DFT results

Within DFT (r2SCAN), monoclinic Co4Sc3Si8Zr5 [Pm] is found to have a mass density of 5.44 g/cc, a decomposition energy ΔE_d (compound minus competing phases) of 22 meV atom⁻¹, a cohesive energy of the solid of 5.69 eV per atom and a N(E_F) of 0.36 per eV per atom.
trigonal Lu2O6Se [P321] was studied in hybrid DFT (HSE06), where its magnetization M equals 0.00 μB per atom.